C$_{16}$H$_{10}$ZnN$_{4}$S$_{4}$ [No. 5], biaxially strained by +2% in the (010) plane / TM / calculated bandgap 2.75 eV
FeIrPtGa [No. 216] / optB88-vdW (remark: doubtful: it includes the strain energy of another functional's geometry) / heat of formation -0.20 eV per atom
NaCaLaBr$_{6}$ [No. 143], constrained to the NaSrLaBr$_{6}$ lattice / HSE03 / calculated E$_{g}$^dir 4.912 eV
mercury(I) fluoride [No. 186] / r2SCAN+D4 (remark: doubtful: it includes the strain energy of another functional's geometry) / heat of formation -1.01 eV per atom; vs expt.: Hg2F2 (tetragonal, I4/mmm): formation enthalpy = -485.3 kJ/mol (298 K)
MgMoN$_{2}$ [No. 186] / DFT (r2SCAN) / reciprocal of the direction-averaged inverse hole effective mass 0.700 m_0 / median of the energy distribution of optical transitions 4.296 eV
LaY$_{2}$RhPd$_{2}$In$_{3}$ [No. 38] / LAK / power reflection coefficient at 589 nm 45.68 % / n(589 nm) 2.979 / extinction coefficient at 589 nm 2.471 / n(193 nm) 1.193 / extinction coefficient at 193 nm 1.724
Fe3Ge [Pm-3m], +1% uniaxial strain along [001] / MACE-MPA-0 (machine-learned potential) / energy difference ΔE with respect to the unstrained lattice 0.323 meV per atom / tension-positive uniaxial stress 0.856 GPa
ScCoTiSi$_{2}$ [No. 12], biaxially strained by +3% in the (100) plane / DFT (r2SCAN) / first-shell Co bond distance (max.) 2.352 Å / strain perpendicular to the (100) plane -1.919 %
Pd$_{3}$Pt$_{3}$Al$_{8}$ [No. 10] / PET-OMat-S (machine-learned potential) / Hill shear modulus 34.49 GPa / VRH Young's modulus 92.68 GPa / ν$_{H}$ 0.344 / polycrystalline longitudinal elastic wave velocity v$_{l}$ 4.255 km/s / transverse elastic wave velocity in the polycrystal 2.078 km/s / Debye characteristic temperature from elastic data 272.2 K
Pt$_{5}$S [No. 12] / DFT (r2SCAN) / Debye characteristic temperature from elastic data 234.0 K
Zn$_{5}$HgSe$_{3}$Te$_{3}$ [No. 156], pressurized to 1 GPa / HSE12 / energy at which optical absorption first reaches 10 per micrometre 3.466 eV / power reflection coefficient at 589 nm 22.74 % / n(589 nm) 2.809 / extinction coefficient at 589 nm 0.182 / n(193 nm) 2.458 / extinction coefficient at 193 nm 2.042
FeNiTe [No. 164] / SOGGA / net magnetic moment μ 0.88 μB/atom
Al$_{3}$Cu$_{3}$SeS$_{5}$ [No. 157] / hybrid DFT (HSE06) / heat of formation -0.83 eV per atom
Pb$_{2}$ZrSnO$_{6}$ [No. 25] / SevenNet-l3i5 (machine-learned potential) / volume 14.8 Å^3/atom
Mn$_{2}$SbN [No. 187] / DFT (r2SCAN) (remark: not the ground state) / average DOS within approximately ±0.2 eV of the Fermi level 0.692 states/eV per atom / average band velocity magnitude at E$_{F}$ 3.513 10⁵ m/s / near-E$_{F}$ spin polarization 0.32 % / highest spin moment of any atom 3.719 Bohr magnetons
FeB-type manganese monoboride / DFT (PBEsol) / average DOS within approximately ±0.4 eV of the Fermi level 0.701 states/eV per atom